* trigonal intermetallic BaSrPd2Zn2 (P-3m1, trigonal): r2SCAN formation energy -0.6 eV per atom